Calculated properties

BeP2 (beryllium diphosphide) in P2_1/c, carriers: electrons by a model fitted to full electron-phonon transport (PBEsol, on bands fitted to HSE06's) => peak n-type power factor (PF) 42 μW/(cm K²)
ZnAl2SnAs4 in I-4, carriers: electrons by a model fitted to full electron-phonon transport (PBEsol, on bands fitted to HSE06's, with spin-orbit coupling) (remark: not converged) => peak n-type power factor (PF) 43 μW/(cm K²)
rhombohedral Al4C3 in R-3m by a model fitted to full electron-phonon transport (PBEsol, on bands fitted to HSE06's) => peak n-type power factor (PF) 51 μW/(cm K²)
SiSeS in Pmmn, carriers: electrons by a model fitted to full electron-phonon transport (PBEsol, on bands fitted to HSE06's) => peak n-type power factor (PF) 7 μW/(cm K²)